Computed values

- vacant O site with 2 neighboring Hf exchanged for 2 La near the boundary between an amorphous HfO2 film and the underlying amorphous InGa3Zn2O8, distance from interface 1 into the amorphous HfO2: 0.2 Å: HISS (remark: one site in one model; includes a wider rearrangement of the stack; a lower structure may be missing; a hybrid's energy for a metal is a doubtful reference; not checked against measurements) passivation reaction energy (negative if exothermic) exchanging atoms with double hcp La and hcp Hf (Fermi level at mid-gap of amorphous InGa3Zn2O8) 4.16 eV
- vacant O site with 2 neighboring Hf exchanged for 2 La near the boundary between an amorphous HfO2 film and the underlying amorphous In2O3, distance from interface 1 into the amorphous HfO2: 0.0 Å: HISS (remark: one site in one model; a lower structure may be missing; the defect moves or rebonds away from this site; a hybrid's energy for a metal is a doubtful reference; not checked against measurements) passivation reaction energy (negative if exothermic) exchanging atoms with double hcp La and hcp Hf (Fermi level at mid-gap of amorphous In2O3) 3.64 eV